DFT results

| compound | system | method | remark | surface-normal component of the infrared intensity per cell [km/mol] |
|---|---|---|---|---|
| amorphous SiO2 with 4.1 OH per nm² | band of the O-H stretch of weakly hydrogen-bonded OH bonded to Si (one mode per cell), 1.5 nm² cell | rev-vdW-DF2 | not checked against measurements; one small patch, and a learned potential made the glass | 7.7 |
| bare silicon (001) surface with a 2×1 reconstruction | band of the wag of PH2 bonded to Ge (one mode per cell) at the reacting site after the step PH3(g) → PH2* + H* (at the two atoms of one dimer (bare Ge and bare Ge)), cell covering 2.4 square nanometres | r²SCAN+rVV10 | not checked against measurements; this method's intensities are noisy on Si and Ge, and weak ones by twofold or more; the product may have lower forms | 2.1 |